Within PET-OMat-S (machine-learned potential), Li2VI3F in Immm is found to have a minimum optical phonon frequency ω_min at the Γ point (imaginary modes negative) of -171.8 cm⁻¹.
CaAg2In in Fm-3m was studied in N12-SX, where its theoretical band-gap energy equals 0.00 eV.
AuSn2Sb in R-3m, No. 166 (+1% equibiaxial strain in (0001)) was studied in r2SCAN (remark: without LO-TO splitting), where its ω_max(Γ) equals 123 cm⁻¹.
LiBaBi in P63/mmc, No. 194 was studied in PBEsol (remark: without LO-TO splitting), where its ω_max(Γ) equals 319 cm⁻¹.
BaBeSbH in P3m1, No. 156 was studied in HSE06, where its theoretical minimum direct energy gap equals 2.688 eV.
Within HSE06, MgBiS2I in C2/m, No. 12 is found to have a theoretical band-gap energy of 2.45 eV.
Ti3N2 in R3m was studied in r2SCAN, where its cell volume per atom equals 11.3 Å³ per atom.
Ag2CuMg in Pmm2, No. 25 was studied in HSE03, where its cell volume per atom equals 16.6 Å³ per atom.